Calculations on a shorted capacitor of wurtzite Al0.67Sc0.33N (0001) on Pt(111) and under Zr-ended ZrN(111) (8 cation planes thick, ordered alloy with zigzag chains of the rarer cation, fcc Pt and rock-salt ZrN strained to fit the film, abrupt single-domain model, polarized toward the top interface) with HSE06 band edges on the r2SCAN+rVV10 line-up (remark: this method missed its lab check) yield an electron barrier (interface that the polarization points away from) of 2.02 eV, an electron barrier (interface that the polarization points toward) of 0.74 eV, a hole barrier (interface that the polarization points away from) of 1.90 eV and a hole barrier (interface that the polarization points toward) of 3.18 eV.
With PBEsol with a finer k-mesh on r2SCAN+rVV10 geometries, we obtain for a ferroelectric Pca2_1 ZrO2(001) film sandwiched between W(110) electrodes under short-circuit conditions (8 cation planes thick, bcc W strained to fit the film, abrupt single-domain model, polarization counted from cubic fluorite, with 1/2 H added for each outermost cation at its top interface, polarized away from the top interface) (remark: the same calculation in HSE06 missed its lab check) an electron barrier (interface that the polarization points away from) of 1.31 eV, an electron barrier (interface that the polarization points toward) of 1.64 eV, a hole barrier (interface that the polarization points away from) of 2.54 eV and a hole barrier (interface that the polarization points toward) of 2.21 eV.
Calculations on (0001)-oriented wurtzite Al0.67Sc0.33N between short-circuited titanium-terminated TiN(111) electrodes (thickness 8 cation planes, minority-cation zigzag chains, B1 TiN at the film's in-plane lattice, abrupt single-domain model, top electrode's interfacial metal atoms all swapped for Nb, P pointing up, toward the top interface) with r2SCAN+rVV10 (remark: the same calculation in HSE06 missed its lab check; the electrode is strained by up to 5.6%) yield an electron barrier (interface that the polarization points away from) of 0.69 eV, an electron barrier (interface that the polarization points toward) of 1.64 eV, a hole barrier (interface that the polarization points away from) of 2.69 eV and a hole barrier (interface that the polarization points toward) of 1.74 eV.
Calculations on a shorted BaTiO3-based FeCAP (P4mm phase, (001) orientation) with Pt(001) electrodes (17 cation planes thick, ending in TiO2, fcc Pt strained to fit the film, abrupt single-domain model, with Hf in place of all the outermost cations at its top interface, polarized toward the top interface, reached by spontaneous reversal from the opposite polarity) with r2SCAN+rVV10 (remark: the same calculation in HSE06 missed its lab check) yield an electron barrier (interface that the polarization points away from) of 0.39 eV, an electron barrier (interface that the polarization points toward) of 0.59 eV, a hole barrier (interface that the polarization points away from) of 1.84 eV and a hole barrier (interface that the polarization points toward) of 1.64 eV.
Calculations on a shorted capacitor of wurtzite Al0.67Sc0.33N (0001) between Mo(110) electrodes (8 cation planes thick, ordered alloy with zigzag chains of the rarer cation, bcc Mo strained to fit the film, abrupt single-domain model, with Al in place of all the outermost cations at its top interface, polarized away from the top interface) with PBEsol on r2SCAN+rVV10 geometries (remark: the same calculation in HSE06 missed its lab check) yield an electron barrier (interface that the polarization points away from) of 0.73 eV, an electron barrier (interface that the polarization points toward) of 1.19 eV, a hole barrier (interface that the polarization points away from) of 2.17 eV and a hole barrier (interface that the polarization points toward) of 1.71 eV.
Calculations on wurtzite Al0.75Y0.25N(0001) sandwiched between short-circuited Zr-terminated ZrB2(0001) electrodes (8 cation layers thick, ordered alloy with zigzag minority-cation chains, AlB2-type ZrB2 strained to match the film, abrupt interfaces, single domain) with PBEsol on r2SCAN+rVV10 geometries (remark: the same calculation in HSE06 missed its lab check; the electrode is strained by up to 5.6%; carriers spilled into the film in r2SCAN+rVV10, so barriers and fields reflect a pinned band edge, not the interface) yield an electron barrier (interface that the polarization points away from) of -0.74 eV, an electron barrier (interface that the polarization points toward) of 1.19 eV, a hole barrier (interface that the polarization points away from) of 3.45 eV and a hole barrier (interface that the polarization points toward) of 1.52 eV.
Calculations on ferroelectric orthorhombic (Pca2_1) Hf0.5Zr0.5O2(111) sandwiched between short-circuited Pt(111) electrodes (6 cation planes thick, ordered alloy, fcc Pt strained to fit the film, abrupt single-domain model, polarization counted from cubic fluorite, with Y in place of all the outermost cations and 1/2 O removed for each outermost cation at its top interface, polarized toward the top interface) with PBEsol on r2SCAN+rVV10 geometries (remark: the same calculation in HSE06 missed its lab check; an electrode reconstructed) yield an electron barrier (interface that the polarization points away from) of 2.07 eV, an electron barrier (interface that the polarization points toward) of 2.40 eV, a hole barrier (interface that the polarization points away from) of 1.89 eV and a hole barrier (interface that the polarization points toward) of 1.56 eV.
Calculations on a ferroelectric Pca2_1 Hf0.5Zr0.5O2(001) film sandwiched between Ti-terminated TiN(111) electrodes under short-circuit conditions (8 cation planes thick, ordered alloy, rock-salt TiN strained to fit the film, abrupt single-domain model, polarization counted from cubic fluorite, with 1 O removed for each outermost cation at its top interface, polarized toward the top interface) with PBEsol on r2SCAN+rVV10 geometries (remark: the same calculation in HSE06 missed its lab check; a band edge is near the Fermi level in r2SCAN+rVV10, so carriers may spill into the film; electrons in the film probably pin an interface's barrier) yield an electron barrier (interface that the polarization points toward) of 0.15 eV.
With TASK on r2SCAN+rVV10 geometries, we obtain for a ferroelectric Pca2_1 Hf0.5Zr0.5O2(001) film sandwiched between Ta-terminated TaN(111) electrodes under short-circuit conditions (ordered alloy slab spanning 8 cation planes, NaCl-structure TaN constrained to the film's in-plane lattice, one domain, abrupt interfaces, 1/2 extra hydrogen per outermost cation at the top interface, P referenced to cubic fluorite and pointing at that interface) (remark: the same calculation in HSE06 missed its lab check; an electrode reconstructed) an electron barrier (interface that the polarization points away from) of 1.30 eV, an electron barrier (interface that the polarization points toward) of 1.07 eV, a hole barrier (interface that the polarization points away from) of 4.06 eV and a hole barrier (interface that the polarization points toward) of 4.30 eV.
Calculations on t-PbZr0.5Ti0.5O3(001) (space group P4mm) between Rh-terminated RhAl(001) electrodes in short circuit (16 cation planes thick, ending in (Zr,Ti)O2 below and PbO above, ordered alloy, CsCl-type RhAl strained to fit the film, abrupt single-domain model, polarized toward the top interface) with PBEsol with a finer k-mesh on r2SCAN+rVV10 geometries (remark: the same calculation in HSE06 missed its lab check; the electrode is strained by up to 5.2%) yield an electron barrier (interface that the polarization points away from) of 1.30 eV, an electron barrier (interface that the polarization points toward) of 0.83 eV, a hole barrier (interface that the polarization points away from) of 1.10 eV and a hole barrier (interface that the polarization points toward) of 1.57 eV.
Calculations on (001)-oriented tetragonal P4mm PbTiO3 sandwiched between SrO-terminated SrRuO3(001) (bottom) and Ir(001) (top), with the electrodes shorted (17 cation planes, TiO2-terminated, cubic perovskite SrRuO3 and fcc Ir electrodes strained to the film, abrupt single-domain model, P down, away from the top interface) with LDA on r2SCAN+rVV10 geometries (remark: the same calculation in HSE06 missed its lab check; carriers spilled into the film in r2SCAN+rVV10, so barriers and fields reflect a pinned band edge, not the interface) yield an electron barrier (interface that the polarization points away from) of 0.36 eV, an electron barrier (interface that the polarization points toward) of -0.33 eV, a hole barrier (interface that the polarization points away from) of 1.24 eV and a hole barrier (interface that the polarization points toward) of 1.93 eV.
With LDA on r2SCAN+rVV10 geometries, we obtain for ferroelectric orthorhombic (Pca2_1) HfO2(111) sandwiched between short-circuited Pd(111) electrodes (single-domain film of 6 cation layers, sharp interfaces, fcc Pd electrodes strained to the film lattice, P relative to cubic fluorite) (remark: the same calculation in HSE06 missed its lab check) an electron barrier (interface that the polarization points away from) of 2.28 eV, an electron barrier (interface that the polarization points toward) of 2.11 eV, a hole barrier (interface that the polarization points away from) of 1.99 eV and a hole barrier (interface that the polarization points toward) of 2.15 eV.
With PBEsol with a finer k-mesh on r2SCAN+rVV10 geometries, we obtain for a shorted PbTiO3-based FeCAP (P4mm phase, (001) orientation) with Cu(001) electrodes (TiO2-terminated film of 17 cation planes between fcc Cu electrodes strained to fit it, abrupt single-domain) (remark: the same calculation in HSE06 missed its lab check; the electrode is strained by up to 8.7%; carriers spilled into the film in r2SCAN+rVV10, so barriers and fields reflect a pinned band edge, not the interface) an electron barrier (interface that the polarization points away from) of 0.46 eV, an electron barrier (interface that the polarization points toward) of -0.41 eV, a hole barrier (interface that the polarization points away from) of 1.15 eV and a hole barrier (interface that the polarization points toward) of 2.02 eV.
With RPBE on r2SCAN+rVV10 geometries, we obtain for a wurtzite ZnO(0001) thin film sandwiched between WSi2(110) electrodes under short-circuit conditions (film thickness 8 cation planes, WSi2 (tetragonal) strained to the film lattice, sharp interfaces, monodomain) (remark: the same calculation in HSE06 missed its lab check; the electrode is strained by up to 5.8%; carriers spilled into the film in r2SCAN+rVV10, so barriers and fields reflect a pinned band edge, not the interface) an electron barrier (interface that the polarization points away from) of -0.87 eV, an electron barrier (interface that the polarization points toward) of 0.15 eV, a hole barrier (interface that the polarization points away from) of 1.78 eV and a hole barrier (interface that the polarization points toward) of 0.76 eV.
Calculations on a ferroelectric Pca2_1 Hf0.5Zr0.5O2(001) film sandwiched between O-terminated RuO2(100) electrodes under short-circuit conditions (8 cation planes thick, ordered alloy, rutile RuO2 strained to fit the film, abrupt single-domain model, polarization counted from cubic fluorite, with 1/2 O removed and 1/2 N added for each outermost cation at its top interface, polarized away from the top interface) with TASK on r2SCAN+rVV10 geometries (remark: the same calculation in HSE06 missed its lab check; an electrode reconstructed; sensitive to spin) yield an electron barrier (interface that the polarization points away from) of 3.43 eV, an electron barrier (interface that the polarization points toward) of 2.36 eV, a hole barrier (interface that the polarization points away from) of 1.89 eV and a hole barrier (interface that the polarization points toward) of 2.96 eV.
Calculations on a Pca2_1 Hf0.5Zr0.5O2(001) ferroelectric capacitor with NbN(110) top and bottom electrodes in short circuit (single-domain ordered-alloy slab with 8 cation planes, rock-salt-structured NbN strained to match it, abrupt contacts, P = 0 for cubic fluorite) with TASK on r2SCAN+rVV10 geometries (remark: the same calculation in HSE06 missed its lab check) yield an electron barrier (interface that the polarization points toward) of 0.51 eV.
Calculations on a Pca2_1 Hf0.5Zr0.5O2(001) ferroelectric capacitor with RuAl(110) top and bottom electrodes in short circuit (8 cation layers, ordered alloy, CsCl-structure RuAl lattice-matched to the film, abrupt monodomain, P measured from cubic fluorite, top interface with an extra 1/2 F per outermost cation, polarization directed away from the top interface) with RPBE on r2SCAN+rVV10 geometries (remark: the same calculation in HSE06 missed its lab check) yield an electron barrier (interface that the polarization points away from) of 1.36 eV, an electron barrier (interface that the polarization points toward) of 1.55 eV, a hole barrier (interface that the polarization points away from) of 2.80 eV and a hole barrier (interface that the polarization points toward) of 2.61 eV.
With r2SCAN+rVV10, we obtain for a shorted capacitor of polar (Pca21) Hf0.5Zr0.5O2 (001) between W(110) electrodes (8 cation planes thick, ordered alloy, bcc W strained to fit the film, abrupt single-domain model, polarization counted from cubic fluorite, with Ru in place of the metal of the electrode's first plane at its top interface, polarized toward the top interface) (remark: the same calculation in HSE06 missed its lab check; an electrode reconstructed) an electron barrier (interface that the polarization points away from) of 1.62 eV, an electron barrier (interface that the polarization points toward) of 2.47 eV, a hole barrier (interface that the polarization points away from) of 3.01 eV and a hole barrier (interface that the polarization points toward) of 2.16 eV.
With PBEsol with a finer k-mesh on r2SCAN+rVV10 geometries, we obtain for a ferroelectric Pca2_1 ZrO2(001) film sandwiched between Zr(0001) electrodes under short-circuit conditions (monodomain layer 8 cation planes thick, abrupt junctions, hcp Zr strained to be commensurate with it, P taken as the difference from cubic fluorite) (remark: the same calculation in HSE06 missed its lab check; the electrode is strained by up to 6.2%; an electrode reconstructed) an electron barrier (interface that the polarization points away from) of 0.56 eV and an electron barrier (interface that the polarization points toward) of 0.42 eV.
Calculations on a shorted BaTiO3-based FeCAP (P4mm phase, (001) orientation) with Rh(001) electrodes (BaO-terminated film of 17 cation planes between fcc Rh electrodes strained to fit it, abrupt single-domain) with self-consistent HSE06 on r2SCAN+rVV10 geometries (remark: the same calculation in HSE06 missed its lab check; a hybrid is unreliable in the metal) yield an electron barrier (interface that the polarization points away from) of 0.91 eV, an electron barrier (interface that the polarization points toward) of 1.30 eV, a hole barrier (interface that the polarization points away from) of 2.43 eV and a hole barrier (interface that the polarization points toward) of 2.04 eV.
With LDA on r2SCAN+rVV10 geometries, we obtain for a shorted capacitor of polar (Pca21) ZrO2 (111) between V(111) electrodes (6 cation planes thick, bcc V strained to fit the film, abrupt single-domain model, polarization counted from cubic fluorite) (remark: the same calculation in HSE06 missed its lab check; an electrode reconstructed) an electron barrier (interface that the polarization points away from) of 0.68 eV, an electron barrier (interface that the polarization points toward) of 0.81 eV, a hole barrier (interface that the polarization points away from) of 3.09 eV and a hole barrier (interface that the polarization points toward) of 2.95 eV.
With spin-polarized r2SCAN+rVV10 on geometries relaxed without spin, we obtain for a shorted capacitor of wurtzite ZnO (0001) between N-ended VN(111) electrodes (8 cation planes thick, rock-salt VN strained to fit the film, abrupt single-domain model) (remark: the same calculation in HSE06 missed its lab check; an electrode reconstructed; a band edge is near the Fermi level in r2SCAN+rVV10, so carriers may spill into the film) an electron barrier (interface that the polarization points away from) of 1.11 eV, an electron barrier (interface that the polarization points toward) of 0.41 eV, a hole barrier (interface that the polarization points away from) of 0.08 eV and a hole barrier (interface that the polarization points toward) of 0.78 eV.
With LDA on r2SCAN+rVV10 geometries, we obtain for a ferroelectric Pca2_1 Hf0.5Zr0.5O2(001) film sandwiched between Mo(110) electrodes under short-circuit conditions (8 cation planes thick, ordered alloy, bcc Mo strained to fit the film, single domain, polarization counted from cubic fluorite, with In in place of all the outermost cations and 1/2 O removed for each outermost cation at its top interface, polarized toward the top interface) (remark: the same calculation in HSE06 missed its lab check; an interface reacted) an electron barrier (interface that the polarization points away from) of 1.40 eV, an electron barrier (interface that the polarization points toward) of 1.97 eV, a hole barrier (interface that the polarization points away from) of 2.60 eV and a hole barrier (interface that the polarization points toward) of 2.03 eV.
With PBEsol on r2SCAN+rVV10 geometries, we obtain for a parallel-plate capacitor of wurtzite-type Al0.67Sc0.33N(0001) with both W(110) plates grounded (8 cation planes thick, ordered alloy with zigzag chains of the rarer cation, bcc W strained to fit the film, abrupt single-domain model, with 1/3 N added for each outermost cation at its top interface, polarized away from the top interface) (remark: the same calculation in HSE06 missed its lab check) an electron barrier (interface that the polarization points away from) of 0.97 eV, an electron barrier (interface that the polarization points toward) of 1.21 eV, a hole barrier (interface that the polarization points away from) of 1.86 eV and a hole barrier (interface that the polarization points toward) of 1.62 eV.